Crystal & Space group & Theory & d$_{NN}$(Zr–Fe) [Å] & d$_{NN}$(Zr–Rh) [Å] \\
\hline
Fe$_{4}$RhZr$_{5}$ & P4/mmm & r2SCAN & 2.74 & 2.84 \\